First-principles data

With PBEsol on r2SCAN geometries, we obtain for iron diffusing by the vacancy mechanism in cubic TiN (Fm-3m) (substituting for Ti, as a complex with a vacant Ti site) (remark: the same calculation in r2SCAN missed its lab check) an activation energy for diffusion with a frozen-in vacancy concentration of 3.11 eV.

Calculations on one impact of a neutral 25 eV Ar atom on 1L-MoS2 (launched straight down at a 0 K slab, toward a spot 0.1 Å from the middle of the widest space between top atoms, on a line 1.73 Å from one top S and 1.87 Å from a second, depths counted down from the highest host atom, negative values lying above it) with r2SCAN molecular dynamics (remark: one trajectory, not a mean) yield a rise in potential energy 582.7 fs into the simulation of 6.91 eV.

Calculations on Ir (Fm-3m) (in tension along [110], other stresses relaxed) with r2SCAN (remark: past the first instability in r2SCAN) yield a minimum acoustic wave modulus ρv_min² (8.8% strain in tension) of 31.6 GPa.

With r2SCAN ΔSCF, we obtain for P on Si's site next to interstitial O in β-Si3N4 (P63/m) (charge -1, atom: O with 1 P at 1.49 Å, part of the defect) (remark: such values missed their lab check) an O 1s core-level shift with respect to O_N in the +1 charge state of -4.59 eV, an initial-state component of the O 1s XPS chemical shift, referenced to oxygen substituting for nitrogen in the +1 charge state of -4.65 eV and a final-state contribution to the O 1s core-level shift relative to O on the N site in charge state +1 of 0.06 eV.

Calculations on the gas-phase reaction Al(CH3CH(CH3)O)(CH3)2 + cyclo[OSiH2OSiH2OSiH2] → Al(OSiH2OSiH2OSiH2OCH(CH3)2)(CH3)2 (second reactant: a molecular model of a siloxane ring of three Si; surface modeled: silica) with ωB97M-V//ωB97X-D3(BJ) (remark: not checked against measurements) yield a ΔH_TS (298 K, singlet, step 2 of 2, vs. separated reactants) of -86.4 kJ/mol.

Calculations on an oxygen vacancy next to an arsenic substitutional on silicon (V_O–As_Si) in low quartz (SiO2) (charge 0, spin 1/2, about C1 symmetry, nucleus: Si with 3 O at 1.62 to 1.63 Å, with the most spin) with HSE06 (remark: the isotropic part lacks core polarization) yield a ²⁹Si a_iso of -1004 MHz and an anisotropic ²⁹Si hyperfine constant b (A∥ = a + 2b) of -48.7 MHz.

With HSE06 (relaxed in HSE06), we obtain for one added water molecule (whole or as two hydroxyls) in amorphous In-Ga oxide (In:Ga = 3:1) (at a site beside a void where it rests at charge 0 as two hydroxyls, with O bonded to In at 2.15 Å, In at 2.24 Å, In at 2.39 Å, and O bonded to In at 2.24 Å, In at 2.27 Å, Fermi level at the conduction band minimum, against water vapour) (remark: a learned potential made the glass; not checked against measurements, and a related check on crystals missed; without dispersion; one site in one model) a formation energy in charge state 0 of -0.58 eV.

With r2SCAN, we obtain for Co at the Σ3 (111)[1-10] symmetric tilt grain boundary in bcc Nb (substituting on the most compressed Nb site, one solute atom per 0.76 nm²) (remark: this method missed its lab check; a lower structure of the clean boundary exists) a solute segregation energy, referenced to a substitutional site in bulk Nb (negative values favour segregation) of -0.99 eV.

With PBE0-D3(BJ) on r2SCAN+rVV10 geometries, we obtain for one Xe atom in hydrogenated a-C containing 36 atom % H (C96H54 supercell) (at the minimum-energy site of one simulation cell, centre 2.36 Å from the closest atom of the guest-free glass, closest contact Xe···H = 2.67 Å) (remark: not checked against measurements; the glass is a bond-switching model) a solution energy (relative to the free gas, negative if bound) of 0.43 eV.

With optB88-vdW//rev-vdW-DF2, we obtain for the fragmentation of adsorbed CH2C(C)CH2 into CH2CC and CH2 adspecies on Al-terminated RuAl(100) (remark: the same calculation in rev-vdW-DF2 missed its lab check) an activation energy from the adsorbed reactant of 2.24 eV.

Calculations on single Cu atom on freestanding monolayer 1H-MoSe2 with one Mo and three adjacent Se atoms removed from the upper face (as-landed position, atom supplied from below) with r2SCAN+rVV10 yield an electrons lost by Cu according to Bader charge analysis of 0.29 e, an atomic moment of copper by Hirshfeld analysis of 0.03 Bohr magnetons, a net spin magnetization of 1 Bohr magnetons, a closest Cu–Se distance of 2.29 Å and a closest Cu–Mo distance of 2.96 Å.

Calculations on off-center C_Si in orthorhombic Ru2Si (Pnma) with r2SCAN (remark: not checked against measurements) yield a relative formation energy of C (most stable site = 0) under extreme Ru-rich conditions, at which a native defect forms at no energy cost of 0.15 eV, a relative formation energy of C (most stable site = 0) under extreme Si-rich conditions, at which a native defect forms at no energy cost of 1.54 eV and a formation energy above that of the most favorable C site, for chemical potentials at the middle of their allowed range of 0.84 eV.